formula, space group, theory, remark, net magnetic moment μ [μ_B/atom], experiment
Sr₂Fe₂O₅, I4/mmm, r²SCAN, -, 0.00, -
BaY₂NiO₅, Immm, r2SCAN+U+rVV10, -, 0.00, -
Fe₅SnS₈, R-3m, r²SCAN, -, 0.18, -
SrRu₃Ga₂, P6/mmm, r²SCAN, -, 0.49, -
La₂Dy₄O₉, Cm, r²SCAN, 4f moments left out, 0.00, -
YSbO₃, R-3, r2SCAN+U, -, 0.00, -
OsSb₂Te, C2, r2SCAN+rVV10, -, 0.00, -
Pb₄MnTe₅, P-3m1, r²SCAN, -, 0.00, -
YPt₂SnSi, P4/nmm, r²SCAN, -, 0.00, -
CsCl-type iron monosilicide, -, r²SCAN, -, 0.00, "FeSi (phase not stated): saturation moment per atom 0.1 μB (5 K, disordered alloy, per Fe atom, magnetisation measurements)"
ordered PdSe₀.₅S₁.₅, P2₁, r2SCAN+rVV10, -, 0.00, -
CsZnFeTe₃, Ama2, r2SCAN+rVV10, -, 0.00, -
uranium nitride chloride, P4/nmm, PBE, -, 0.67, -
Nb2GaB2, P4/mbm, r²SCAN, -, 0.00, -
YbAsO4, I41/amd, r²SCAN, -, 0.00, -
potassium beryllium phosphate, Pna2₁, r²SCAN, -, 0.00, -
Ca₂IrN₃, I4mm, PBE, -, 0.00, -
RbMn₂AlO₆, P2/m, r2SCAN+rVV10, the magnetic order is undecided, 0.60, -
AgCO2, P21/c, r2SCAN+rVV10, -, 0.00, -
As2Te11Cl4, C2, r2SCAN+D4, -, 0.00, -
Cs₂TiVBr₆, P-3m1, r2SCAN+U, the magnetic order is undecided, 0.00, -
ScCuGa, Imm2, r²SCAN, -, 0.00, -
witherite (barium carbonate), -, PBE, -, 0.00, -
Ti₂MoIr₃Ga₃, R-3c, PBE, -, 0.00, -
Cs₃BAs₂, Immm, PBE, -, 0.00, -
NaLi(BF₄)₂, C2/m, r2SCAN0, -, 0.00, -
Mg₂Ag, Imma, r²SCAN, -, 0.00, -
Li2WO4, Fd-3m, PBE, -, 0.00, -
K2GeF6, P63mc, r²SCAN, -, 0.00, -
tungsten(III) chloride, Pm-3m, r2SCAN+U+rVV10, -, 0.00, -
Li2PbSiS4, I-42m, HSE06, -, 0.00, -
LuAgSn, F-43m, r²SCAN, -, 0.00, -